First-principles data

With r²SCAN+rVV10, we obtain for a gain peak (mostly the antisymmetric C-H stretch of CH3 bonded to N; the lower in wavenumber of 2 such) in the infrared difference spectrum (after less before, reacting groups only, field normal to the surface, 20 cm-1 line width) of the step Al-O-H* + Hf(NMe2)4 → Al-O-Hf(NMe2)3* + HNMe2 (earlier: AlMe3 monomer binds at O-H and loses Me as CH4, then H2O replaces the grafted group's Me with OH, releasing CH4 (twice)) on Q³ α-cristobalite SiO2(101) surface (4.9 SiOH nm⁻²) (1.6 nm² supercell) (remark: such values missed their lab check in r2SCAN+rVV10; the product may have lower forms) a wave number (harmonic) of 3001 1/cm.